Crystal  Space group  Method  Remark  Enthalpy of mixing ΔH_mix from the I4/mmm end members SnF4 and TiF4 [meV/atom]
TiSnF8  Cmmm  vdW-DF-cx  doubtful: the cell and its end members may not have kept one structure  0.581